First-principles data

interstitial-type O defect near the boundary of non-crystalline Hf₀.₅Zr₀.₅O₂ on non-crystalline SiO₂, z = 1.2 Å into a-Hf₀.₅Zr₀.₅O₂ (z = 0 at interface 1), nearest bonded atoms 3 Zr at q = +1 and 3 Zr at q = -2; HISS (remark: one site in one model; includes a wider rearrangement of the stack; the defect moves or rebonds away from this site; not converged with the cell's size; the same calculation in HSE06 missed its lab check); effective correlation energy U (charge 0): 1.81 eV; effective correlation energy U (charge -1): -0.67 eV
Y/Mo co-doped tetragonal HfO₂ (P42/nmc) with 6.25% Y and 3.12% Mo on the cation sites, fully relaxed Hf₂₉Y₂MoO₆₄ supercell, one special quasi-random structure; HSE (remark: not checked against measurements; the tetragonal cell is distorted, and is tetragonal only on average); shortest edge of the pseudocubic cell: 5.080 Å; middle edge of the pseudocubic cell: 5.092 Å; longest edge of the pseudocubic cell: 5.205 Å
GeO₂ in non-crystalline form, reaction Ge-O + NH3 → Ge-NH2 + H-O of one molecule with one Ge-O bond, single 1.75 Å bond picked for low TS energy, attacked Ge 4-fold coordinated by O, leaving O 2-fold coordinated by Ge, bond angle at that O 160°; PBE0-D3(BJ) on r²SCAN+rVV10 geometries (remark: the same calculation in r2SCAN+rVV10 missed its lab check on reaction energies; a learned potential made the glass; the product is barely a minimum); reaction energy (from the free gas and the empty glass, negative if favourable): -0.26 eV
monoclinic zirconium oxide, (Ta_Zr–Y_Zr) defect complex, charge +1, spin 1/2, about C1 symmetry, nucleus: O with 3 Zr at 2.06 to 2.16 Å, 2.69 Å from the atom with the most spin; HSE; principal ¹⁷O hyperfine value (smallest in size): 1.68 MHz; principal ¹⁷O hyperfine value (middle in size): 2.07 MHz; principal ¹⁷O hyperfine value (largest in size): -11.7 MHz; core-polarization part of the isotropic ¹⁷O hyperfine coupling: 3.69 MHz
Al₀.₆₇Sc₀.₃₃N in the NaCl (B1) structure containing 2.08% zinc and 2.08% hafnium on the metal sites, fully relaxed Al₃₀Sc₁₆HfZnN₄₈ supercell, one special quasi-random structure; r²SCAN+rVV10 (remark: this method missed its lab check); energy relative to the wurtzite phase: 105.7 meV per formula unit
clean AlN(000-1) with a 2×2 Al-adatom reconstruction, reaction GaH(g) → GaH* (adsorption of a growth species), slab model with a 1.00 nm² lateral cell; HSE06-D3(BJ)//r²SCAN+rVV10 (remark: not checked against measurements; a bond of the slab itself opens); adsorption energy (negative if bound): -2.49 eV
B3-type GaN with cation-site occupancies of 4.17% Sr and 4.17% Hf, fully relaxed Ga₄₄Sr₂Hf₂N₄₈ supercell, one special quasi-random structure; HSE06 on r²SCAN+rVV10 geometries (remark: not checked against measurements); highest filled level relative to the wurtzite phase's (aligned at the anions): 0.43 eV; lowest empty level relative to the wurtzite phase's (aligned at the anions): -0.17 eV
reaction Ir(EtCp)(chd)* + O* → Ir(EtCp)* + cyclo[CH(O)CHCH2CH2CHCH]* on Ir(111) precovered with 5.0 O per nm², 1.61 nm² cell, chd: 1,3-cyclohexadiene; r²SCAN+rVV10//rev-vdW-DF2 (remark: the same calculation in rev-vdW-DF2 missed its lab check on clean surfaces' barriers; an adsorbed state may be short-lived; the barrier may be too high, as the path starts above the reactants' lowest state; a lower path, on which other bonds change too, may exist; the barrier may be too low, as DFT didn't follow the whole path; the path may rise further; only an estimate, as no saddle converged); activation barrier from the separately adsorbed reactants: 2.32 eV
aluminium (Al) (Fm-3m), P bound to a monovacancy, equilibrium vacancies, 1 bar PH₃ + 1 bar H₂, compound formation excluded; RPBE on rescaled r²SCAN geometries (remark: not checked against measurements); log10 of the solubility in P atoms per host atom (100 °C): -6.7; log10 of the solubility in P atoms per host atom (400 °C): -2.5
amorphous In-Zn oxide (In:Zn = 1:2), O atom (bonded to 1 In and 3 Zn; 3.02 Å from the defect) at interstitial H (charge -1; as H on metal; nearest metals Zn at 1.6 Å, Zn at 1.7 Å, Zn at 3.2 Å, Zn at 3.2 Å and Zn at 3.2 Å); r²SCAN (remark: such values missed their lab check; a learned potential made the glass; usually not the lowest form at this charge); quadrupole coupling C_Q of ¹⁷O: -2.14 MHz; field-gradient asymmetry η: 0.13
(111)-oriented bixbyite Y₂O₃ with a bare surface, surface O atom (bonded to 3 Y, and to C of the adsorbate; 0.3 Å below the adsorbate-free surface's top heavy atom) beside intact adsorbed HCOOH, surface coverage 0.52 nm⁻²; PBEsol ΔSCF on r²SCAN+rVV10 geometries (remark: its lab check passed, but had no case like this; at best metastable, as a reacted form is lower); core-level O 1s binding energy (from the vacuum level of the adsorbate-free surface, calibrated to one measured line): 535.89 eV; core-level O 1s binding-energy shift (relative to the substrate's own line): 1.84 eV
HfZrO4 (Pc), N on O's site next to W on Hf's site, polar orthorhombic phase, Hf and Zr in alternate (001) planes, charge -1, spin 1, on the O site with 2 Hf and 2 Zr at a mean 2.19 Å, about C1 symmetry, nucleus: Zr with 7 O at 2.04 to 2.25 Å, 3.44 Å from the atom with the most spin; HSE (remark: hardly checked against measurements for such a metal; the isotropic part is numerically unsure by about 3 MHz; the isotropic part lacks core polarization); isotropic ⁹¹Zr hyperfine coupling a: -6.16 MHz
N vacancy with added H near the Si₃N₄/Si(001) interface, a-Si₃N₄ side of interface 1, d = 2.1 Å; HSE (remark: one site in one model; its rebonding leaves an atom further out short of a bond; the defect moves or rebonds away from this site; its depth differs with its charge); net spin moment (charge state -2): 0.00 μB; length of the H atom's shortest bond, to Si (charge state -2): 1.468 Å; intrinsic atomic orbital (IAO) charge of the H atom (charge state -2): -0.12 e
titanium monoaluminide (TiAl) (P4/mmm), L1₀, uniaxial strain perpendicular to (110), in-plane lattice clamped; r²SCAN; true tensile stress (at 1.2% tensile strain): 2.45 GPa; true tensile stress (at 3% tensile strain): 5.75 GPa; true tensile stress (at 6% tensile strain): 10.2 GPa; true tensile stress (at 9% tensile strain): 13.6 GPa
Ga₃AlP₄ (P-43m), point defect Fe_Ga, alloy with an ordered atomic arrangement; r²SCAN with HSE06 band edges (remark: this method missed its lab check on levels); zero phonon line (electron capture at charge 0): 1.23 eV; relaxation energy (electron capture at charge 0): 0.14 eV; mean phonon energy (electron capture at charge 0): 30 meV; lower bound on the Huang Rhys factor (electron capture at charge 0): 4.8; classical barrier to nonradiative capture (electron capture at charge 0): 2.08 eV; emission width at 300 K (electron capture at charge 0): 0.21 eV
single Ni atom adsorbed at an A-type, square-microfaceted step of Cu(111); transition-state theory on r²SCAN+rVV10 (remark: this method missed its lab check on barriers); rate per path of hopping along the step's foot (25 °C): 390000 s⁻¹; rate per path of hopping along the step's foot (100 °C): 1e+07 s⁻¹; rate per path of hopping along the step's foot (250 °C): 4.2e+08 s⁻¹; rate per path of hopping along the step's foot (400 °C): 3.3e+09 s⁻¹
Ru(0001), with a full layer of H in fcc hollows, surface Ru atom (bonded to 2 H and 9 Ru; level with the adsorbate-free surface's top heavy atom) beside reacted SiH2(NEt2)2 (turned into C8H23N2Si (with H from the slab, on Ru)), coverage 0.63 per nm²; r²SCAN on r²SCAN+rVV10 geometries (remark: other products may be lower); Bader charge of Ru (ground state): 0.09 e; Bader charge of Ru (with the core hole, counting its charge): -0.22 e
GaSb (F-43m) with 6.25% of the Ga atoms replaced by Zn (1.1×10²¹ cm⁻³), without spin-orbit coupling, r2SCAN+rVV10 cell size and shape kept as before doping, periodically spaced neutral dopants; TASK on r²SCAN geometries (remark: the same calculation in HSE06 missed its lab check); theoretical change in the band gap (undoped host with as many holes in jellium): 0.002 eV; rise of the absorption edge (undoped host with as many holes in jellium): 0.732 eV; optical effective mass (undoped host with as many holes in jellium): 0.336 m_e; unscreened plasma energy (undoped host with as many holes in jellium): 2.12 eV
bare TiN(100), reaction ZrCp(NMe2)3 → Zr(C5H5)(NMe2)2* + NMe2* (dissociative adsorption), 1.16 nm² cell; rev-vdW-DF2//r²SCAN+rVV10 (remark: not checked against measurements; its electronic state is in doubt); adsorption energy before reaction (negative if bound): -1.95 eV; reaction energy (from the separated reactants to the product): -2.38 eV; reaction energy (from the separated reactants to the product, at the best site found): -2.47 eV
p-OSG (SiCOH) with 2 CH3 per 3 Si (cell composition Si₂₇C₁₈O₄₅H₅₄), reaction Si-O + CH3OH → Si-OCH3 + H-O of one molecule with one Si-O bond, at one Si–O–Si linkage of 128°, 1.64 Å breaking bond selected for a low-energy saddle point, target Si bonded to 3 O and 1 C, leaving O to 2 Si; transition-state theory on r²SCAN+rVV10 (remark: not checked against measurements; the glass is a bond-switching model; no tunnelling or back reaction); log10 of the prefactor in s⁻¹ (including the zero-point term, 900 °C): 12.1
Si₃H₈* → SiH₃SiH₂SiH₂* + H* on Br-precovered, Si-terminated tetragonal WSi₂(112) (6.4 Br/nm²), slab area 1.24 × 10⁻¹⁴ cm² per cell; optB88-vdW//rev-vdW-DF2 (remark: the same calculation in rev-vdW-DF2 missed its lab check on clean surfaces' barriers; the layer has a lower arrangement that the search missed; the surface itself rearranges; the layer rearranges into a higher form than its reference, and a lower one may exist; the saddle is mainly another motion than the bond's breaking; it binds differently on the clean surface); energy of the transition state less that on the clean surface, both relative to the gas: 1.10 eV
the reaction MoO2Cl2* + H* → MoO2Cl* + HCl* on Si-terminated Mo3Si(110) precovered with 14.8 H per nm², 1.35 nm² cell; optB88-vdW//rev-vdW-DF2 (remark: the same calculation in rev-vdW-DF2 missed its lab check on clean surfaces' barriers; the layer rearranges into a higher form than its reference, and a lower one may exist; an adsorbed state may be short-lived); activation barrier from the separately adsorbed reactants: 1.10 eV
TiSi2 (Cmcm), Cl trapped at a vacancy of Si, the lowest of the inequivalent Si sites, Cl next to 4 Ti and 8 Si; r²SCAN; vibrational energy ħω of Cl in the fixed host (lowest of three modes): 19 meV; vibrational energy ħω of Cl in the fixed host (middle of three modes): 24 meV; vibrational energy ħω of Cl in the fixed host (highest of three modes): 26 meV
zinc telluride (ZnTe), point defect Cu_Zn, overall spin moment 1 μB when the defect charge is 0, 0 μB when it is -1; r²SCAN (remark: depends on the cell's size; such values missed their lab check); emission width at 0 K (electron capture at charge 0): 0.08 eV; emission width at 0 K (hole capture at charge -1): 0.08 eV